Cl loss from adsorbed RhCl2 to give RhCl* and Cl* on the Al/Rh termination of RhAl(110) after preadsorption of 4.9 I atoms nm⁻², in-plane cell area 1.01 nm² by harmonic transition-state theory on rev-vdW-DF2 (remark: this method missed its lab check on clean surfaces' barriers; the saddle has no imaginary mode on a rigid slab) => log10(kf/s⁻¹) at 200 °C 10.2, log10(kf/s⁻¹) at 300 °C 10.7, log10(kf/s⁻¹) at 400 °C 11.0, log10 of the reverse rate constant in s⁻¹ at 300 °C, per site at unit coverages 6.3
decomposition of SiHCl3* to SiCl3* + H* over silicon-terminated tetragonal MoSi2(112) with preadsorbed chlorine (8.1 atoms/nm²), in-plane cell area 1.24 nm² by optB88-vdW//rev-vdW-DF2 (remark: the same calculation in rev-vdW-DF2 missed its lab check on clean surfaces' barriers; the surface itself rearranges; the layer has a lower arrangement that the search missed; the layer rearranges into a higher form than its reference, and a lower one may exist; may include a further rebuilding of the surface) => activation barrier relative to the adsorbed reactant 2.49 eV